Simulation summary

Q: What does r²SCAN, from the elastic constants give for Y₂O₂Te (P3̄m1)?
A: The longitudinal elastic wave velocity of the polycrystalline aggregate is 5.62 km s⁻¹, the polycrystalline transverse sound velocity is 3.23 km s⁻¹ and the ΘD (elastic) is 400 K.

Task: estimate the r²SCAN, from the elastic constants result for LiGaSi₂N₄ (I4̄).
Answer: longitudinal elastic wave velocity of the polycrystalline aggregate 9.64 km s⁻¹, polycrystalline transverse sound velocity 5.69 km s⁻¹ and ΘD (elastic) 864 K